Computed values

Calculations on a two-dimensional (2D) nanosheet of Cd2AsCl with DFT-PBE yield a mean nearest-neighbour distance of 2.643 angstrom, a z_max − z_min of the atomic positions of 3.749 angstrom, a lattice parameter a of 4.486 angstrom and a mean distance between the chlorine site and the 3 closest atoms of 2.808 angstrom.
With rVV10, we obtain for 2H-tungsten telluride (+1.5% [1-100] uniaxial strain, lateral dimensions fixed) a mean nearest-neighbour distance of 2.770 angstrom, a smallest first-neighbour distance of tellurium of 2.770 angstrom and a largest Te–ligand distance in the first coordination shell of 2.781 angstrom.
Calculations on Fe2CoMn [R3m] ((0001)-plane biaxial strain: -1.5%, cell clamped out of plane) with DFT-PBE (remark: doubtful) yield a mean nearest-neighbour distance of 2.435 angstrom, a smallest first-neighbour distance of manganese of 2.422 angstrom and a largest Mn–ligand distance in the first coordination shell of 2.479 angstrom.
Calculations on Zr2NbWC4 [C2/m] (+2.4% [100] uniaxial strain, lateral dimensions fixed) with DFT (r2SCAN) yield a mean nearest-neighbour distance of 2.256 angstrom, a smallest first-neighbour distance of zirconium of 2.328 angstrom and a largest Zr–ligand distance in the first coordination shell of 2.355 angstrom.
Calculations on ZnSc [Pm-3m] (in the ZnEr lattice) with DFT-PBE yield a mean nearest-neighbour distance of 3.103 angstrom and a mean distance between the scandium site and the 8 closest atoms of 3.103 angstrom.
With DFT (LDA), we obtain for Lu2GaScO6 [P-6m2] (+4.5% uniaxial strain along [1-100], other dimensions held) a mean nearest-neighbour distance of 2.032 angstrom, a smallest first-neighbour distance of gallium of 1.878 angstrom and a largest Ga–ligand distance in the first coordination shell of 2.070 angstrom.
With DFT-PBEsol, we obtain for Sr2N [R-3m] (+1% uniaxial strain along [0001], other dimensions held) a mean nearest-neighbour distance of 2.584 angstrom, a smallest first-neighbour distance of nitrogen of 2.584 angstrom and a largest N–ligand distance in the first coordination shell of 2.584 angstrom.
Calculations on a sheet of Hf2VSe6 (-0.5% biaxial strain in its plane) with DFT-PBE yield a mean nearest-neighbour distance of 2.601 angstrom, a z_max − z_min of the atomic positions of 3.241 angstrom, a smallest first-neighbour distance of vanadium of 2.556 angstrom and a largest V–ligand distance in the first coordination shell of 2.564 angstrom.
With DFT-PBEsol, we obtain for a two-dimensional (2D) nanosheet of ZnSnBr6 (in the ZnGeBr6 lattice) a mean nearest-neighbour distance of 2.589 angstrom, a z_max − z_min of the atomic positions of 3.055 angstrom and a mean distance between the tin site and the 6 closest atoms of 2.616 angstrom.
With DFT-PBE, we obtain for Nb2WVO8 [C2/m] ((100)-plane biaxial strain: +1.6%, cell clamped out of plane) (remark: not the ground state) a mean nearest-neighbour distance of 2.011 angstrom, a smallest first-neighbour distance of oxygen of 1.972 angstrom and a largest O–ligand distance in the first coordination shell of 2.088 angstrom.
With DFT-PBEsol, we obtain for a sheet of GeSc2S2Te2 a mean nearest-neighbour distance of 2.645 angstrom, a z_max − z_min of the atomic positions of 9.921 angstrom, a lattice parameter a of 3.816 angstrom and a mean distance between the scandium site and the 6 closest atoms of 2.682 angstrom.
With rev-vdW-DF2, we obtain for WNbSe3Te [P3m1] (+3% biaxial strain in the (0001) plane, other dimensions held) a mean nearest-neighbour distance of 2.633 angstrom, a smallest first-neighbour distance of tungsten of 2.582 angstrom and a largest W–ligand distance in the first coordination shell of 2.752 angstrom.